Q: What does DFT (r2SCAN) give for a neutral O vacancy in BaZnTe2O7 [Ama2] (site 4b at 0.25 0.48 0.97, O-rich)?
A: The unrelaxed E_form is 3.45 eV and the ΔM_tot is 0.0 Bohr magnetons.

Task: estimate the DFT (r2SCAN) result for the neutral point defect V_Zr in Mn5Si3-type Zr5Si3 (site 4d at 1/3 2/3 0, Zr-rich).
Answer: unrelaxed E_form 3.18 eV and ΔM_tot 0.0 Bohr magnetons

Q: What does DFT (r2SCAN) give for a neutral As vacancy in BaPd2As2 [P4/mmm] (As-rich)?
A: The unrelaxed E_form is 1.88 eV and the ΔM_tot is 0.0 Bohr magnetons.

Q: What does DFT (r2SCAN) give for a neutral Ba vacancy in BaCrS2 [P4/nmm] (Ba-rich)?
A: The unrelaxed E_form is 4.86 eV and the ΔM_tot is 0.4 Bohr magnetons.

Task: estimate the DFT (r2SCAN) result for a neutral Er vacancy in LiErO2 [P21/c] (Er-rich) (remark: ends as another defect, in which one Li atom has moved into the empty site).
Answer: unrelaxed E_form 15.69 eV and change in total magnetization ΔM (4f moments not counted) 1 Bohr magnetons

Task: estimate the DFT (r2SCAN) result for the neutral point defect V_Si in ErCoSi2 [Cmcm] (site 4c at 0 0.75 0.25, Si-rich).
Answer: unrelaxed E_form 3.01 eV

Q: What does DFT (r2SCAN) give for the neutral point defect V_O in Ca3In2Si3O12 [Ia-3d] (O-rich)?
A: The unrelaxed E_form is 6.15 eV and the ΔM_tot is 0.0 Bohr magnetons.

Task: estimate the DFT (r2SCAN) result for the neutral point defect V_Ba in Ba3Al2Si2 [Immm] (site 4j at 0.5 0 0.18, Ba-rich).
Answer: unrelaxed E_form 2.49 eV

Task: estimate the DFT (r2SCAN) result for a neutral Al vacancy in CaAl2O4 [P63] (site 6c at 0.02 0.34 0.7, Al-rich).
Answer: unrelaxed E_form 13.66 eV and ΔM_tot 1 Bohr magnetons

Task: estimate the r²SCAN+rVV10 result for a neutral Sb vacancy in InAl3Sb4 [P-43m] (Sb-rich).
Answer: unrelaxed E_form 4.27 eV and ΔM_tot 1 Bohr magnetons

Task: estimate the DFT (r2SCAN) result for the neutral point defect V_O in brownmillerite Sr2In2O5 (site 8c at 0.14 0.08 0.44, O-rich).
Answer: unrelaxed E_form 4.05 eV and ΔM_tot 0.0 Bohr magnetons

Q: What does DFT (r2SCAN) give for a neutral Hf vacancy in Hf5Si3 [P63/mcm] (site 4d at 1/3 2/3 0, Hf-rich)?
A: The unrelaxed E_form is 2.77 eV.

Q: What does DFT (r2SCAN) give for the neutral point defect V_Pt in luberoite (Pt5Se4) (site 4e at 0.22 0.16 0.67, Pt-rich)?
A: The unrelaxed E_form is 1.84 eV and the ΔM_tot is 0.0 Bohr magnetons.

Q: What does DFT (r2SCAN) give for the neutral point defect V_Ge in ScMn6Ge6 [P6/mmm] (site 2d at 1/3 2/3 0.5, Ge-rich)?
A: The unrelaxed E_form is 2.51 eV and the ΔM_tot is 2.7 Bohr magnetons.

Task: estimate the DFT (r2SCAN) result for the neutral point defect V_Y in Y4RuCu3 [P4/mmm] (site 2g at 0 0 0.37, Y-rich).
Answer: unrelaxed E_form 2.69 eV and ΔM_tot 0.0 Bohr magnetons

Q: What does DFT (r2SCAN) give for the neutral point defect V_Sc in Sc2ZrN2 [Immm] (Sc-rich)?
A: The unrelaxed E_form is 4.36 eV and the ΔM_tot is 0.0 Bohr magnetons.

Task: estimate the r²SCAN+U result for the neutral point defect V_Mn in BaNd2Mn2O7 [I4/mmm] (Mn-rich).
Answer: unrelaxed E_form 5.90 eV and change in total magnetization ΔM (4f moments not counted) -7 Bohr magnetons

Q: What does DFT (r2SCAN) give for a neutral Mo vacancy in WC-type MoN [P-6m2] (Mo-rich)?
A: The unrelaxed E_form is -0.47 eV and the ΔM_tot is 0.0 Bohr magnetons.

Q: What does DFT (r2SCAN) give for the neutral point defect V_Al in Pd5Al3 [Pbam] (site 4h at 0.16 0.86 0.5, Al-rich)?
A: The unrelaxed E_form is 2.27 eV and the ΔM_tot is 0.0 Bohr magnetons.

Task: estimate the DFT (r2SCAN) result for the neutral point defect V_Zr in omega-phase Zr (site 2d at 1/3 2/3 0.5, Zr-rich).
Answer: unrelaxed E_form 2.35 eV and ΔM_tot 0.0 Bohr magnetons

Q: What does DFT (r2SCAN) give for the neutral point defect V_O in wollastonite (CaSiO3) [P-1] (site 2i at 0.23 0.13 0.52, O-rich)?
A: The unrelaxed E_form is 6.20 eV and the ΔM_tot is 0.0 Bohr magnetons.

Task: estimate the DFT (r2SCAN) result for a neutral Ni vacancy in BaNiS2 [P4/nmm] (Ni-rich).
Answer: unrelaxed E_form 1.57 eV and ΔM_tot 1.2 Bohr magnetons

Task: estimate the DFT (r2SCAN) result for a neutral O vacancy in La2Ti2O7 [Cmc21] (site 4a at 0 0.38 0.81, O-rich).
Answer: unrelaxed E_form 6.31 eV

Q: What does DFT (r2SCAN) give for the neutral point defect V_N in YSc5N6 [C2/m] (site 4i at 0.26 0 0.74, N-rich)?
A: The unrelaxed E_form is 3.89 eV.

Task: estimate the DFT (r2SCAN) result for the neutral point defect V_Hf in HfMn [Fd-3m] (Hf-rich).
Answer: unrelaxed E_form 3.56 eV and ΔM_tot 0.7 Bohr magnetons

Q: What does DFT (r2SCAN) give for the neutral point defect V_Ni in tetrataenite (FeNi) (Ni-rich)?
A: The unrelaxed E_form is 2.14 eV and the ΔM_tot is -0.1 Bohr magnetons.

Task: estimate the DFT (r2SCAN) result for the neutral point defect V_F in Sr2ScF7 [P21/c] (site 4e at 0.38 0.57 0.63, F-rich).
Answer: unrelaxed E_form 6.67 eV and ΔM_tot 1 Bohr magnetons

Q: What does DFT (r2SCAN) give for a neutral O vacancy in CaAl4O7 [C2/c] (site 8f at 0.12 0.25 0.65, O-rich)?
A: The unrelaxed E_form is 6.87 eV and the ΔM_tot is 0.0 Bohr magnetons.

Q: What does DFT (r2SCAN) give for the neutral point defect V_Sr in SrAu3Al2 [Pnma] (Sr-rich)?
A: The unrelaxed E_form is 3.47 eV.

Task: estimate the r²SCAN+rVV10 result for the neutral point defect V_K in K4HgAs2 [R-3m] (site 6c at 0 0 0.39, K-rich).
Answer: unrelaxed E_form 2.20 eV and ΔM_tot 0.9 Bohr magnetons

Task: estimate the DFT (r2SCAN) result for the neutral point defect V_N in β-Ca3Al2N4 (site 8f at 0.12 0.32 0.02, N-rich).
Answer: unrelaxed E_form 5.10 eV and ΔM_tot 1 Bohr magnetons

Q: What does DFT (r2SCAN) give for the neutral point defect V_O in Y2GeO5 [C2/c] (site 8f at 0.08 0.5 0.13, O-rich)?
A: The unrelaxed E_form is 5.01 eV and the ΔM_tot is 0.0 Bohr magnetons.